According to DFT (r2SCAN), Be2OsRuGe2 (P4mm) (temperature: 300) has a r2SCAN BTE lattice thermal conductivity along c at 300 K of 14.36 W/(m K) and a relative increase in r²SCAN κ_lat at T = 300 K on removing phonon-isotope scattering of 15.1 %.
At the DFT (r2SCAN) level, ordered GaSn0.5Ge2.5 (P-42m) shows a total magnetic moment per atom of 0.00 Bohr magnetons per atom.
At the r2SCAN+rVV10 level, the (01-13) surface of Tl2S (P-3m1) shows a γ_surf of 0.24 J m-2.
At the r2SCAN+U level, VFeMg30O32 (P4/mmm) (remark: the magnetic order is undecided) shows a total magnetic moment per atom of 0.11 Bohr magnetons per atom.
At the r2SCAN+rVV10 level, Ga2Se5 (I4/m) shows a modulus of elasticity in shear of 27 GPa and a tensile modulus of 62 GPa.
At the DFT-PBEsol level, MoNb2Zr3O (Fd-3m) shows a calculated band gap E_g of 0.00 eV.
At the r2SCAN+rVV10 level, Mo2RuTe4 (P-1) shows a modulus of elasticity in shear of 27 GPa and a tensile modulus of 67 GPa.
According to DFT-PBEsol, the (1 1 0) facet of RhRuTi2 (Fm-3m) has a γ_surf of 2.19 J m-2.